Calculated properties

compound & symmetry & functional & result & observed \\
\hline
CrSeS & #12 & r2SCAN & cell volume per atom 19.7 Å³ per atom & - \\
chalcopyrite CuAlS2 & I-42d & r2SCAN+rVV10 & calculated density 3.53 g/cm^3; ΔE vs. competing phases -53 meV/atom; E_coh per atom 4.48 eV atom⁻¹ & density = 3.47 g/cm³ (chalcopyrite) \\